Computed values

compound	symmetry	case	functional	remark	result
4H-SiC	-	N–N defect pair (N_C–N_C), lowest-energy configuration for each charge state	DD-r2SCAN	the pair may not be bound; its two charges lie on unlike sites or axes; not checked against measurements	(+1/0) CTL above the VBM 2.79 eV; dε(+1/0)/dP, referenced to the VBM 24 meV/GPa; ∂(E_CBM − ε(+1/0))/∂P -21 meV/GPa
gaseous SnH(NH2)	-	name: amidohydridotin	binary-encounter-Bethe (BEB) theory on G0W0 levels//ωB97X-D3(BJ)	not checked against measurements	total electron impact ionisation cross-section at 70 eV 7.93 Å²; total electron impact ionisation cross-section at 100 eV 7.35 Å²; total electron impact ionisation cross-section at 200 eV 5.47 Å²; total electron impact ionisation cross-section at 500 eV 3.06 Å²; total electron impact ionisation cross-section at 1000 eV 1.82 Å²
adlayer of atomic Ni on Ni/Si-terminated NiSi(010) (axes b < a < c)	-	in-plane cell area 1.16 nm²	rev-vdW-DF2	not checked against measurements; the surface itself rearranges; may be far too high, as forms that rebuild the surface were set aside	integral formation energy per adsorbate at 17.3 nm⁻², Ni(s) reference -0.05 eV
rutile GeO2	-	As–N defect pair (As_Ge–N_O), charge 0, Cs symmetry, local vibrational mode: the only one	r2SCAN	its lab check passed, but had no case like this	harmonic ¹⁴N → ¹⁵N isotope shift for the defect N atom -27.1 cm⁻¹; Δω_harm (¹⁶O → ¹⁸O at a nearby O site) -4.1 cm⁻¹
(2×1)-reconstructed Si(001) slab with the remaining surface sites capped by Cl atoms	-	reaction Si3H8(g) → Si3H7* + H* (dissociative adsorption) at the two atoms of one dimer (bare Si and bare Si), in-plane supercell area of 2.36 nm²	r2SCAN+rVV10	-	ZPE correction to the activation energy relative to the adsorbed state -0.02 eV; zero-point energy of the transition state relative to that of the isolated reactants 0.01 eV; zero-point correction to the adsorption energy of the unreacted molecule 0.03 eV; ΔZPE_rxn (separated reactants → product) 0.05 eV
free-standing (-111) slab of monoclinic (P21/c) ZrO2 with 6 cation layers	-	bare, defects per 44 Å²: 2 Gd on Zr and 1 V_O, dopant position: cation layer 2 (surface = 1)	r2SCAN on r2SCAN+rVV10 geometries	not checked against measurements; includes a move of the O vacancy to the surface	solution energy with chemical potentials set by bixbyite-type Gd2O3 and m-ZrO2 0.194 eV per Gd; change in the vacuum level difference across the slab relative to the undoped slab (surface closer to the dopants minus surface farther away) -0.33 eV
the reaction CH3OH* → CH3* + OH* on Ir(111) precovered with 2.9 PF3 per nm²	-	1.03 nm² cell	RPBE//rev-vdW-DF2	not checked against measurements	ΔE_rxn (species adsorbed separately) 0.16 eV
Mg on Hf's site near the interface of monoclinic HfO2(001) on amorphous SiO2	-	1.2 Å into the monoclinic HfO2 from interface 2, at a site bonded to 7 O	TASK	one site in one model; the same calculation in HSE06 missed its lab check	height of the -1/-2 charge-state transition level above the valence band maximum of monoclinic HfO2 1.10 eV
antipolar Pbca phase of Hf0.5Zr0.5O2 with Ge and Ce substituted on 3.12% and 3.12% of the cation sites, respectively	-	σ = 0, single SQS configuration, Hf15Zr15GeCeO64	PBEsol	not checked against measurements	shortest pseudocubic lattice parameter 5.016 Å; second-longest pseudocubic lattice parameter 5.064 Å; longest pseudocubic lattice parameter 5.230 Å
Ge(110) capped by a monolayer of H, one on each topmost Ge	-	etch step (*Ge)(*GeH)2GeH + F(g) → (*Ge)(*GeH)2Ge• + HF(g) (F• taking H), surface area of 1.36 nm² per cell	RPBE//r2SCAN+rVV10	not checked against measurements	ΔE (separated reactants → separated products) -3.03 eV; energy of reaction from the isolated reactants to the adsorbed products, without desorption -3.07 eV; E_des of the gaseous product 0.04 eV
the reaction Si2H6* + Cl* → SiH3SiH2* + HCl* on Si-terminated TaSi2(10-12) precovered with 9.2 Cl per nm²	-	1.53 nm² cell	harmonic transition-state theory on r2SCAN+rVV10//rev-vdW-DF2	the same calculation in rev-vdW-DF2 missed its lab check on clean surfaces' barriers; the surface itself rearranges; the layer rearranges into a higher form than its reference, and a lower one may exist; the layer has a lower arrangement that the search missed; the barrier may be too high, as the path starts above the reactants' lowest state; may include a further rebuilding of the surface; the layer is metastable	common logarithm of the rate constant of the back reaction in s⁻¹ per site, at 300 °C and unit coverages -9.3
monoclinic HfO2	P21/c, monoclinic	In–Mg defect pair (In_Hf–Mg_Hf), lowest-energy configuration for each charge state	HSE06	the pair may not be bound; not checked against measurements	minimum principal component of the elastic dipole tensor, charge state -3, Fermi level at the valence band maximum (positive for expansion) 2.1 eV; middle principal elastic dipole moment at charge -3, Fermi level at VBM (sign convention: positive expands the crystal) 2.8 eV; largest principal elastic dipole component, q = -3, Fermi level referenced to and set at the VBM (positive sign for lattice dilation) 16.4 eV